At the PET-OMat-S (machine-learned potential) level, cubic Ge4 Si3 Sn1 in No. 215 shows a bulk elastic modulus of 63 GPa.